Simulation summary

1. La₆Sc₃Pd₂Ir₁₀Sb₉ (C2), intermediate defect pair: r2SCAN d_min(Pd–Pd) 4.339 angstrom